{"formula": "ordered Cs2SbI1.5Cl4.5", "sg": "#8", "xc": "HSEsol", "calculated minimum direct energy gap [eV]": 1.22, "calculated electronic band gap Eg with SOC included [eV]": 1.03, "ρ_calc [g/cm^3]": 3.78, "formation energy ΔEcp relative to the most competing phases [meV atom⁻¹]": 32}
{"formula": "Re3Al", "sg": "#225", "xc": "r2SCAN", "net magnetic moment μ [μ_B/atom]": 0.00}